Simulation summary

| Formula | Space group | Functional | Result |
|---|---|---|---|
| Sr2CeN2Cl2 | I4/mmm, No. 139 | DFT-HSE06 | computed minimum direct energy gap 2.64 eV; computed band gap with SOC 2.54 eV; computed Eg^dir (with SOC) 2.54 eV |
| Ca2MgSnCl8 | P2/m | DFT-HSE06 | computed minimum direct energy gap 4.43 eV; computed band gap with SOC 4.01 eV; computed Eg^dir (with SOC) 4.37 eV |
| NaLi2PdCl6 | P1 | DFT-HSE06 | computed minimum direct energy gap 1.89 eV |
| sodium titanium vanadium fluoride NaTiVF6 | C2/c, No. 15 | DFT-HSE06 | computed minimum direct energy gap 3.34 eV |